First-principles data

Formula  Case  Theory  Remark  Binding energy against the free atom (positive if bound) [eV]
Mn_1 on Cu(100)  prior to any reaction with the substrate  RPBE  the same calculation in r2SCAN+rVV10 missed its lab check  2.15